DFT results

1. monoclinic Pb₅S₄Se (C2/m, No. 12): r²SCAN computed largest spacing between adjacent energy levels near the Fermi level 0.540 eV, computed E_gap (HOMO-LUMO) 0.540 eV
2. alpha-PbO (P4/nmm): SevenNet-0 (machine-learned potential) (remark: doubtful: it includes the strain energy of another functional's geometry) formation energy per atom -1.2 eV/atom; vs observed: formation enthalpy -1.126 eV/atom (litharge, 298 K)
3. hexagonal Ta₃AlC₂ (P6₃/mmc, No. 194), tungsten replacing tantalum (6-fold site), sublattice concentration 1/24: PBEsol electronic DOS in a window of about ±0.4 eV centered on the Fermi energy 0.216 states/eV per atom
4. trigonal NbSi₃C₄(112̄0) slab (P3m1, No. 156), 4.7 Å thick: PBEsol γ_surf 2.4 J m-2
5. tetragonal Cu₂CdTiS₄ (I4̄2m, No. 121): r²SCAN (remark: doubtful: it includes the strain energy of another functional's geometry) formation energy per atom -0.9 eV/atom
6. hexagonal Ti₃Ni₃GeSi₂ (P6̄, No. 174): MACE-MPA-0 (machine-learned potential) formation energy per atom -0.7 eV/atom
7. cubic Cu₂O(111) slab (Pn3̄m, No. 224), 9.8 Å thick: PBEsol mean nearest-neighbor separation 1.829 Å, film thickness measured between the outermost atomic centers 8.681 Å, minimum interatomic distance 1.806 Å
8. WGeSi (I4mm): PW91 electronic DOS in a window of about ±0.2 eV centered on the Fermi energy 0.152 states/eV per atom, ⟨v_F⟩ 4.969 10⁵ m/s
9. trigonal In₂PAs (P3m1, No. 156): LDA V/N 26 Å3/atom
10. monoclinic AlInP₂ (Cm, No. 8): PBE formation energy referenced to the P63mc phases of InP and AlP 3.805 meV/atom
11. Na2TaNbO6 (R3): PBE G_VRH 58.60 GPa, modulus of elasticity (Hill average) 150.1 GPa, stiffness matrix element C11 213.1 GPa, stiffness matrix element C12 69.25 GPa, stiffness matrix element C13 66.08 GPa, stiffness matrix element C33 199.4 GPa
12. monoclinic InTeI (P2₁/c, No. 14), sheet, 1 monolayer: r2SCAN+D4 computed E_gap 2.4 eV